DFT results

With GGA-PBE, we obtain for a neutral Vac_Sc center (site 2 of 2) in Sc₄InGaN₆ [C2/m, #12] (24-atom simulation cell) (remark: doubtful: the moment doesn't fit the electron count, so bands are partly filled on this k-mesh) a net spin moment of the cell of 1.643 μB and a largest spin moment on one atom of 0.259 μB.

Calculations on a Sb_Zn center in AlGaZnO₄ [Imma, #74] (1 out of 4) with r²SCAN+rVV10 yield a net spin moment of the cell of 1 μB and a largest spin moment on one atom of 0.098 μB.

With r²SCAN, we obtain for a (010)-oriented Al₃NPSb surface [Cm, #8] (slab thickness = 7.3 Å) an electron affinity of 3.77 eV.

Calculations on a neutral N vacancy (next to 3 Sc and 3 Y) in YSc2InN4 [R3m] (32-atom cell, from the pure elements) with MACE-MPA-0 (machine-learned potential) yield a formation energy of 3.75 eV.

With r²SCAN, we obtain for the (10-10) surface of Pd2Si [P-62m] (22.2 Å film) a work function of 4.73 eV. Experimentally, Pd2Si (P-62m) has a work function of 5.1 eV (approximate mid-value of reported values).

With PET-OMat-S (machine-learned potential), we obtain for a (110)-oriented double perovskite Ba₂CaOsO₆ surface (slab thickness = 9.0 Å) a surface energy of 0.91 J/m².

Calculations on ε-InSe with PBE+D3(BJ) yield a volume of 29.3 Å³ per atom.

Calculations on a sheet of Ge2SSe [P21/m] (1 layer) with PBE0@PBE yield an electron affinity of 2.81 eV.